Computed values

| Crystal | Space group | Functional | Result |
|---|---|---|---|
| Sr3CaZr4N8 | #12 | DFT (LDA) | density of states within about 0.4 eV of the Fermi level 0.211 states/eV per atom |
| Y3Cu2Pd2Ga4 | #8 | DFT-r2SCAN | volume 18.4 Å³/atom |
| ordered Mo0.25W0.75Pt | #42 | EAM (force field) | highest zone-centre vibration of the computed cell 177.5 cm⁻¹; energy of mixing from MoPt and WPt in the Pmma structure -2.087 meV/atom |
| BaCa2MgSnSiO8 | #143 | DFT-r2SCAN | energy of formation -2.88 eV/atom |